First-principles data

Formula & Symmetry & Functional & Bulk elastic modulus [GPa] \\
\hline
ReIr & Pmma & r2SCAN meta-GGA & 402 \\
cubic Mg$_{3}$SiN & Pm$\bar{3}$m & GGA-PBEsol & 86 \\
orthorhombic diniobium nitride & Pnnm & r2SCAN meta-GGA & 264 \\
hexagonal V$_{3}$P$_{2}$S & P6$_{3}$/mmc & r2SCAN meta-GGA & 106 \\